We ran r2SCAN meta-GGA on SrZrSbAsO8 (space group Cm) (remark: doubtful) and found that its hole conductivity effective mass (directional harmonic mean) is 4.296 m₀.

We ran GGA-PBEsol on intermetallic PtPd$_{3}$Ni$_{4}$ (space group I4/mmm) and found that its lowest q = 0 optical phonon frequency ν$_{opt}$ (minus sign if imaginary) is 103.4 cm⁻¹.